r²SCAN predicts that an O atom (bonded to 2 In and 1 Ga; 3.03 Å from the defect) at an O vacancy (charge +2; the missing O was bonded to 3 In; nearest metals In at 2.3 Å, In at 2.5 Å, In at 2.7 Å, Ga at 3.2 Å and Ga at 3.6 Å) in amorphous InGaZnO4 of low density (4.75 g/cm³) (remark: not checked against measurements; a learned potential made the glass; without the cell's charged background, about 0.2 eV higher per unit of positive charge; with the core hole its sign may differ) has an initial-state O 1s binding-energy shift (relative to its element's mean in the defect-free film) of 0.36 eV and an initial-state O 1s binding-energy shift (relative to the same atom without the defect) of 0.35 eV.